DFT results

| Crystal | Space group | Case | Theory | Remark | Result |
|---|---|---|---|---|---|
| amorphous In-Ga-Zn-O (In:Ga:Zn = 5:1:3) | - | O atom (bonded to 1 In, 1 Ga and 2 Zn at 1.88 to 2.48 Å), pristine, quenched model 4 | HSE06 on r2SCAN geometries | such values missed their lab check; a learned potential made the glass | electric quadrupole coupling constant C_Q of the O-17 nucleus -1.56 MHz |
| a-SiCN:H (39 at.% H, Si36N22C28H54) | - | reaction Si-N + H2 → Si-H + H-N of one molecule with one Si-N bond, at one 1.77 Å bond picked for a low product, with the attacked Si bonded to 1 H, 1 N and 2 C, and the leaving N to 1 H and 2 Si at angles of 114° and 121° to the bond | r2SCAN+rVV10 | this method missed its lab check on reaction energies; the glass is a bond-switching model | energy change on reaction, starting from the free gas and the gas-free glass (negative when favoured) -0.79 eV |
| adsorbed CH3OH on the Si termination of C49-TiSi2(021) (indexed with a < c < b) | - | - | rev-vdW-DF2 | - | zero-point energy change on adsorption (ΔZPE) 0.04 eV; q_Bader(ads) -0.04 e; ΔΦ (after minus before adsorption) at one adsorbate per 1.36 nm² -0.66 eV; harmonic ν_max of the adsorbate 3312 cm^-1 |
| ZnInGaO4 | R3m | La on Ga's site, ordered model, neutral, 1e20 defects/cm³ | PBEsol (partly with r2SCAN force constants) + T-matrix and Boltzmann transport | the same calculation in r2SCAN missed its lab check; the real, disordered material conducts heat much less well | mean phonon-defect scattering rate at 0.5 THz (mass perturbation only) 0.0062 ns⁻¹; mean phonon-defect scattering rate at 1 THz (mass perturbation only) 0.10 ns⁻¹; mean phonon-defect scattering rate at 1.5 THz (mass perturbation only) 0.63 ns⁻¹; mean phonon-defect scattering rate at 2 THz (mass perturbation only) 2.3 ns⁻¹; mean phonon-defect scattering rate at 3 THz (mass perturbation only) 6.7 ns⁻¹; mean phonon-defect scattering rate at 4 THz (mass perturbation only) 38 ns⁻¹ |
| gas-phase ion-pair formation e⁻ + NHtBu → tBu⁺ + NH⁻ + e⁻ | - | parent molecule: tert-butylaminyl radical | ωB97M-V//ωB97X-D3(BJ) | not checked against measurements | thermodynamic energy threshold E_thr at 0 K 9.60 eV |
| amorphous In-Ga-Zn-O (In:Ga:Zn = 4:2:3) | - | O atom (neighbours In at 2.07 Å (which has 4 O), In at 2.08 Å (5 O), In at 2.10 Å (6 O); 3.32 Å from the defect) at an O vacancy (charge +1; the missing O was bonded to 3 In; nearest metals In at 2.1 Å, In at 2.1 Å, In at 2.5 Å, Zn at 2.9 Å and In at 3.3 Å) | HSE06 on r2SCAN geometries | not checked against measurements; a learned potential made the glass; it may ionize in a larger cell; this form is never the stable one in HSE06 | A_iso(¹⁷O) -70.5 MHz; smallest-magnitude principal value of the ¹⁷O hyperfine tensor -60.0 MHz; intermediate-magnitude principal component of the oxygen-17 hyperfine interaction -60.4 MHz; ¹⁷O hyperfine tensor eigenvalue of greatest magnitude -91.0 MHz |
| solid Ru(C14H16) (C14H16 has SMILES CC(CCc1ccc[cH-]1)c1ccc[cH-]1) | - | molecular solid, P21/c, 4 f.u. per primitive cell, assumed isostructural with the iron analogue | r2SCAN-D4//rev-vdW-DF2 | the same calculation in rev-vdW-DF2 missed its lab check on differences between like compounds | sublimation energy excluding zero-point and thermal contributions 95.8 kJ/mol; sublimation enthalpy at 298 K, estimated as the static lattice energy magnitude minus 2RT 90.9 kJ/mol; DFT-D4 dispersion term in the electronic sublimation energy 60.5 kJ/mol |
| m-HfO2 | - | Sn on the Hf site, total spin moment of 1 μB in the +1 charge state and 0 μB in the 0 charge state | hybrid DFT (HSE06) | such energies were too low in their lab check | photon energy of vertical emission on electron capture at charge +1, if radiative 4.33 eV |
| TiO2 in the rutile structure | - | (001) film clamped to the lattice of RhO2, space group P42/mnm, the ideal rutile cell's axes a ≤ b, single domain at 0 K and fixed strain | DFT (LDA) | the same calculation in r2SCAN+rVV10 missed its lab check; undoped rutile TiO2 comes out much too soft | average static dielectric constant 164; out-of-plane static dielectric constant 205; static κ along the a axis 143; static permittivity in the b direction 143; c-axis static κ 205 |
| amorphous In-Ga-Zn-O (In:Ga:Zn = 3:1:2) | - | In atom (bonded to 6 O at 2.07 to 2.24 Å), pristine, quenched model 3 | DFT (r2SCAN) | such values missed their lab check, which had only other elements; a learned potential made the glass | ¹¹⁵In quadrupolar coupling constant C_Q -161 MHz; asymmetry ηQ of the quadrupole coupling tensor 0.76 |
| SiH4 adsorbed on Ni/Si-terminated NiSi(111) precovered with 0.6 iPr-dad per nm² | - | 1.54 nm² cell, iPr-dad: 1,4-diisopropyl-1,4-diazabutadiene | rev-vdW-DF2 | - | longest Si–H bond in the adsorbed species 1.50 angstrom |
| cubic BAs | F-43m | Na on B's site, with the pure elements as reservoirs | hybrid DFT (HSE06) | not checked against measurements | formation energy E_f of the defect with charge +1 for a Fermi level at the top of the valence band 4.71 eV; formation energy E_f of the defect with charge -1 for a Fermi level at the top of the valence band 6.09 eV; formation energy E_f of the defect with charge -2 for a Fermi level at the top of the valence band 7.55 eV |
| H interstitial in amorphous In-Ga-O (In:Ga = 2:1) | - | simulation cell of 180 atoms, sample ID 2, Fermi level at the conduction band bottom, energies vs. ½H2 | HISS | a learned potential made the glass; not checked against measurements; includes a lasting rearrangement of the glass | formation energy of a hydroxyl with two nearby trapped electrons at the most stable site in charge state -1 0.34 eV |
| AlN | P63mc | In on Al's site at the threading mixed (a+c) dislocation, Burgers vector 1/3⟨11-23⟩, line along [0001], glide plane (1-100), lowest core structure found, one defect per 10.0 Å of line | DFT (r2SCAN) | - | shortest interatomic distance to In at the core in charge state 0 2.17 angstrom; Löwdin Q(In), core site, charge state 0 0.96 e; core-centre distance of the minimum-energy site, charge 0 3.7 angstrom; percentage excess in Voronoi volume, in the pristine core, at its preferred site in charge state 0 15.1 % |
| adsorbate-free Cu(111) | - | one impact of a neutral 5 eV H atom, incident along the normal, on a line that passes 0.71 Å from Cu at the top and 1.90 Å from Cu at the top, slab at 0 K, at the moment of the greatest force on the projectile | DFT (r2SCAN) | not checked against measurements; one trajectory, not a mean; leaves out the loss to the electrons, which may be larger | system potential energy measured from that of the unperturbed target and the free projectile 1.61 eV |
| the reaction CH3CH2C* → CH3CHC* + H* on Si-terminated ZrSi2(021) (axes c < a < b) | - | - | harmonic transition-state theory on r2SCAN+rVV10//rev-vdW-DF2 | the same calculation in rev-vdW-DF2 missed its lab check on barriers | log10(k1/s⁻¹), forward step, T = 200 °C 4.2; log10(k1/s⁻¹), forward step, T = 300 °C 5.6; log10(k1/s⁻¹), forward step, T = 400 °C 6.7; log10(k_rev/s⁻¹) at 300 °C, per site at unit coverages 6.3 |
| dissociation of H from adsorbed SiHOC(CH3)(CHC(CH3)(O)), leaving SiOC(CH3)(CHC(CH3)(O))* with H* also adsorbed, at Ru(0001) | - | - | optB88-vdW//rev-vdW-DF2 | the same calculation in rev-vdW-DF2 missed its lab check | Ea from the adsorbed reactant 0.25 eV |
| zincblende SiGe | F-43m | interstitial F paired with a Ge monovacancy, ordered alloy, ground-state structure in each charge state | hybrid DFT (HSE06) | not checked against measurements | defect relaxation volume in charge state -2 at EF = E_VBM -2.9 Å3; relaxation volume of the defect with charge -2, electron chemical potential at the CBM 2.7 Å3; min. slope of formation energy vs. (001) biaxial tensile strain across orientational variants of the defect, q = -2, EF = VBM 11 meV/%; maximum dE_f/dε over defect orientations for biaxial tensile strain in the (001) plane, q = -2, EF at the VBM 24 meV/%; dE_f/dε for uniaxial stress ∥ [110] (ε > 0 in tension, q = -2, EF = E_VBM, min. over orientations) -34 meV/%; max ∂E_form/∂ε for [110] uniaxial stress, tension positive, maximum taken over orientations, charge state q = -2, εF = VBM 57 meV/% |
| indium-doped wurtzite Ga0.75Sc0.25N (2.08% of cation sites) | - | fully relaxed, single Ga35Sc12InN48 SQS | r2SCAN+rVV10 | - | theoretical density 5.396 g cm⁻³; effective polar phonon frequency for E ⊥ c 541 cm^-1; effective polar-mode frequency along the c-axis 480 cm^-1 |
| reaction TiNBr2* + H* → TiNBr* + HBr* on the N/Ti-terminated TiN(100) surface | - | - | harmonic transition-state theory on r2SCAN+rVV10//rev-vdW-DF2 | the same calculation in rev-vdW-DF2 missed its lab check on barriers; freeing the products takes more than this barrier; only an estimate, as no saddle converged; a reactant or product has no intact minimum | log10(kf/s⁻¹) at 200 °C, per site at unit coverages -11.5; log10(kf/s⁻¹) at 300 °C, per site at unit coverages -7.0; log10(kf/s⁻¹) at 400 °C, per site at unit coverages -3.8 |
| rearranged form of amorphous SiO2 with OH | - | recoil ejection of H from the surface, T = 0 K, cell area A = 1.45 nm², outward recoil ⊥ surface, outermost H bound to 1 surface O | DFT (r2SCAN) | a learned potential made the glass | initial length of the H–O bond to the surface 0.96 angstrom; QTAIM charge of the kicked H atom prior to the kick 0.70 e; mean Bader charge ⟨q_O⟩ of its bonding partners before the recoil -1.49 e |
| gas-phase reaction SiCl(CH3)3 + SiH(OSiH3)3 → Si(CH3)3(Si(OSiH3)3) + HCl | - | second reactant: a molecular model of a hydride; surface modeled: silica | ωB97X-D3(BJ) | - | activation entropy at 298 K and 1 bar relative to the separated reactants on the singlet surface -156.0 J/(mol K); zero-point energy correction to the activation enthalpy from separated reactants (singlet pathway) -4.1 kJ/mol |
| gas-phase reaction Cr(CO)5(NCMe) → Cr(CO)4(NCMe) + CO | - | NCMe: acetonitrile | ωB97M-V//PBE0-D3(BJ) | this method missed its lab check | bond dissociation enthalpy at 298 K 142.9 kJ/mol; Gibbs energy change on reaction at 298 K and 1 bar 91 kJ/mol; Gibbs energy change on reaction at 500 K and 1 bar 55 kJ/mol; Gibbs energy change on reaction at 700 K and 1 bar 19 kJ/mol |
| BuSH adsorbed on β-Si3N4(0001) with 6.0 NH2 and 6.0 NH per nm² | - | undissociated, 0.67 molecules/nm² | r2SCAN+rVV10 | - | total Bader charge summed over the adsorbate atoms, net of nuclear charge -0.01 e; shift in the local vacuum level above the surface upon adsorption -0.05 eV |
| pseudomorphic Re on Mo(100) | - | - | r2SCAN+rVV10 | - | film strain from lattice misfit, bcc (100) at the same volume per atom as the unstrained state (positive for tension) 2.1 % |
| reaction HBr* + O* → OH* + Br* on Si-terminated hexagonal MoSi2(10-11) | - | - | r2SCAN+rVV10//rev-vdW-DF2 | not checked against measurements; the surface itself rearranges | reaction energy relative to isolated adsorbed species, without coadsorbate interactions -1.55 eV |
| fluorine-passivated α-Al2O3(0001) with 15.3 fluorine atoms per nm² | - | ligand transfer F* + BCl3 → Cl* + BFCl2, which hands Cl to a top Al atom (originally bonded to 3 O and 3 F), A = 1.37 nm² per surface cell | rev-vdW-DF2//r2SCAN+rVV10 | r2SCAN+rVV10 missed its lab check on barriers; a surface atom is also pulled from its site | forward activation barrier starting from the adsorbed reactant 2.61 eV; ΔETS (relative to the separated reactants) 2.35 eV; reverse activation energy from the adsorbed products 0.75 eV; overall energy barrier, desorption included (largest energy rise from any state to any later state) 2.61 eV |
| Si(100)-(2×1), with one Cl on each dimer atom | - | inhibitor layer of butanethiol (bound by BuSH + Cl* → C4H9S* + HCl), 1.18 nm² cell | ωB97M-V//r2SCAN+rVV10 | r2SCAN+rVV10 missed its lab check on layers' densities and losses; the full layer is unfavourable at 200 °C and 100 Pa; this layer may not form | differential reaction energy per molecule between coverages of 5.9 and 6.8 nm⁻² 0.04 eV |
| bare Mo(110) | - | reaction MoO2(acac)2 → C10H13MoO6* + H* (by C-H scission; MoO2(acac)2 = bis(acetylacetonato)dioxomolybdenum) at a full inhibitor layer of acetylacetone (enol) (bound by Hacac → C5H7O2* + ½ H2; 3.3 per nm²), 1.54 nm² cell, gas at 10 Pa | transition-state theory on r2SCAN+rVV10 | not checked against measurements; a product has no bond to the surface, and might desorb; an unconfirmed saddle; with estimated vibrations | log10(r_net / s⁻¹) per site at 150 °C, competing reactions neglected -19.5; log10(r_net / s⁻¹) per site at 250 °C, competing reactions neglected -16.8; log10(r_net / s⁻¹) per site at 350 °C, competing reactions neglected -14.9 |
| NO* dissociation to N* and O* on Ru/Si-terminated RuSi(110) (CsCl structure) | - | - | RPBE//rev-vdW-DF2 | not checked against measurements | reaction energy relative to isolated adsorbed species, without coadsorbate interactions -1.01 eV |
| single gas-phase pair of neutral Zr and Rh atoms | - | pair energy minus the sum of the isolated-atom energies, lowest state found | scalar-relativistic PBE0 | not checked against measurements | interaction potential at an internuclear distance of 1.3 Å 36.19 eV; interaction potential at an internuclear distance of 1.4 Å 19.40 eV; interaction potential at an internuclear distance of 1.5 Å 9.075 eV; interaction potential at an internuclear distance of 1.6 Å 2.827 eV; interaction potential at an internuclear distance of 1.8 Å -3.003 eV; interaction potential at an internuclear distance of 2 Å -4.555 eV |
| NbC | Fm-3m | Ru migration by the interstitial mechanism | DFT (r2SCAN) | not checked against measurements | migration energy for three-dimensional diffusion 1.10 eV; solution energy at the highest saddle point, relative to bulk Ru 8.73 eV |